First-principles data

- Si(100)-(2×1), with one NH2 and one H on each dimer, and every NH2 on the same side of the row, gain peak (mostly the N-H stretch of weakly hydrogen-bonded NH bonded to Mo and Si) in the infrared difference spectrum (after less before, reacting groups only, field normal to the surface, 20 cm-1 line width) of the step N-H* + MoO2Cl2 → N-MoO2Cl* + HCl, 1.2 nm² cell: r2SCAN+rVV10 (remark: the product may have lower forms) harmonic frequency 3205 cm^-1
- α-cristobalite SiO2(101) with 4.9 single silanols per nm², band of the umbrella of CH3 bonded to N (4 modes per cell) at the reacting site before the step O-Hf(C5H5)(NMe2)2* → O-HfH(C5H5)(NMe2)* + MeN=CH2 (earlier: HfCp(NMe2)3 binds at O-H and loses NMe2 as HNMe2), 1.6 nm² cell: r2SCAN+rVV10 (remark: such values missed their lab check in r2SCAN+rVV10) intensity-weighted harmonic frequency ΣI_iω_i/ΣI_i 1444 cm^-1, harmonic frequency of the deuterated isotopologue (D replacing H) 1079 cm^-1
- alpha-Al₂O₃ [R3̄c], carbon substituting for aluminum, charge +3, C1 but nearly C3 symmetry, local vibrational mode: the 2nd highest of 3: PBEsol at r2SCAN's lattice (remark: its lab check passed, but had no case like this) harmonic vibrational frequency 1380 cm^-1
- NH₂/NH-terminated β-Si₃N₄(0001) (6.0 NH₂ nm⁻², 6.0 NH nm⁻²), band of the symmetric N-H stretch of hydrogen-bonded NH2 bonded to Si (the lower in wavenumber of 2 such; 2 modes per cell) at the reacting site after the step N-MoF5* + N2H4 → N-MoF4(NHNH2)* + HF (earlier: MoF6 binds at N-H and loses F as HF; one surface proton had also moved), simulation cell of 1.5 nm²: r2SCAN+rVV10 (remark: such values missed their lab check in r2SCAN+rVV10; the product may have lower forms) intensity-weighted harmonic frequency ΣI_iω_i/ΣI_i 3468 cm^-1, harmonic frequency of the deuterated isotopologue (D replacing H) 2508 cm^-1
- otherwise H-covered 4H-SiC(000-1) with bilayer steps, band of the bend of CH bonded to three Si (2 modes per cell) at the reacting site after the step SiH4(g) → SiH3* + H* (at an atom of a step's edge and the lower terrace's nearest (bare Si and bare C); with very narrow terraces), simulation cell of 2.6 nm²: r2SCAN+rVV10 (remark: the product may have lower forms) intensity-weighted harmonic frequency ΣI_iω_i/ΣI_i 958 cm^-1, harmonic frequency of the deuterated isotopologue (D replacing H) 827 cm^-1
- AlN(10-10), with one NH2 on each top Al and one H on each top N, band of the symmetric N-H stretch of weakly hydrogen-bonded NH2 bonded to Al and Mo (one mode per cell) at the reacting site after the step N-H* + MoO2Cl2 → N-MoO2Cl* + HCl, 0.9 nm² cell: rev-vdW-DF2 (remark: the product may have lower forms) harmonic frequency 3267 cm^-1
- baddeleyite-type HfO₂, oxygen–oxygen defect pair (Oᵢ–Oᵢ), charge -2, C1 symmetry, local vibrational mode: the only one, mainly a stretch of O-O: PBEsol at r2SCAN's lattice (remark: its lab check passed, but had no case like this) harmonic vibrational frequency 924 cm^-1
- anatase TiO₂, nitrogen–hydrogen defect pair (N_O–Hᵢ), charge 0, Cs symmetry, local vibrational mode: the 2nd highest of 2, a bend or wag of H across its bond to N: PBEsol at r2SCAN's lattice (remark: may lie within the host's longitudinal optical band) harmonic vibrational frequency 859 cm^-1